When monoclinic Ag₆AuIn₄Ni [Cm] is calculated with r2SCAN meta-GGA, the average distance from Ni to its 12 nearest neighbors is 2.905 Å and the average distance from Au to its 12 nearest neighbors is 2.987 Å.
When monoclinic MoSi₆W₂(100) [C2/m] (11.7 Å thick layer) is calculated with DFT (PBEsol), the avg. NN distance rNN is 2.551 Å, the height difference between the highest and lowest nuclei in the film is 10.26 Å and the minimum distance between any two atoms is 2.510 Å.
We ran PBE+D3(BJ) on Na substituting for Ca in Ca2SiCO6 [R32] (12.5% Na) and found that its net spin magnetic moment per cell is 1 μ_B and its highest spin moment of any atom is 0.119 μ_B.
We ran DFT-LDA on orthorhombic CuW(010) [Cmme] (8.2 Å thick layer) and found that its electron work function is 4.82 eV.
When Fe substituting for Mg in MgO [Fm-3m] (1 in 27) is calculated with DFT (PBE), the ΔE_sub is 4.20 eV.
We ran PBE0 on the neutral Li interstitial in γ-FeNaO₂ (32-site supercell) (remark: doubtful) and found that its calculated largest Eg near the Fermi energy is 1.839 eV.
When a two-dimensional crystal of GaIn₅Se₆ is calculated with PET-OMat-S (machine-learned potential), the ΔHf is -0.53 eV atom⁻¹.
When a neutral As vacancy defect (site 3 of 3) in monoclinic As₃Ga₃In₂Sb₂ [Cm] (30-site supercell) is calculated with HSE06 hybrid DFT (remark: doubtful: the moment doesn't fit the electron count, so bands are partly filled on this k-mesh), the calculated HOMO-LUMO gap is 0.000 eV, the net spin magnetic moment per cell is 1.459 μ_B and the highest spin moment of any atom is 0.125 μ_B.
We ran HSE06@PBE on a two-dimensional crystal of tetragonal S₂Si [P4₂/nmc] (1-layer) and found that its electron affinity χ is 3.46 eV.
We ran DFT-LDA on cubic Sn(110) [Fm3̄m] (8.4 Å thick layer) and found that its density of states within about 0.2 eV of the Fermi energy is 0.644 states/eV per atom.
We ran DFT (PBEsol) on cubic Bi₃Sr(111) [Pm3̄m] (8.6 Å thick layer) and found that its avg. NN distance rNN is 3.444 Å, its height difference between the highest and lowest nuclei in the film is 5.572 Å and its minimum distance between any two atoms is 3.437 Å.
We ran r2SCAN meta-GGA on h-NSc [P6₃/mmc] and found that its calculated largest Eg near the Fermi energy is 0.771 eV and its calculated HOMO-LUMO gap is 0.771 eV. In experiments on NSc (Fm-3m), the band gap is 0.9 eV.